First-principles data

When the tin–vacancy complex (Sn(Si)–v(Si)) in Si (charge +1, spin 1/2, about C2h symmetry, nucleus: Si with 3 Si at 2.34 to 2.39 Å and 1 Sn at 2.89 Å, 3.86 Å from the atom with the most spin, mean of 4 alike) is calculated with DD-PBE0 on HSE06 geometries (remark: sensitive to the k-mesh; rough, as it's sensitive to the k-mesh; the isotropic part lacks core polarization), the ²⁹Si isotropic hyperfine coupling constant is -28.5 MHz and the b(²⁹Si) (A∥ = a + 2b) is -5.84 MHz.